Computed values

a-InGaZnO4 (cooling rate 3 K/ps), Ga atom (bonded to 5 O; 3.11 Å from the defect) at interstitial H (charge -1; as H on metal; nearest metals Zn at 1.7 Å, In at 2.0 Å, Ga at 2.4 Å, Zn at 3.0 Å and Ga at 3.1 Å) by r²SCAN (remark: not checked against measurements; a learned potential made the glass; usually not the lowest form at this charge; without the cell's charged background, about 0.2 eV higher per unit of positive charge; with the core hole its sign may differ) → initial-state Ga 1s binding-energy shift (relative to its element's mean in the defect-free film) -0.17 eV, initial-state Ga 1s binding-energy shift (relative to the same atom without the defect) -0.15 eV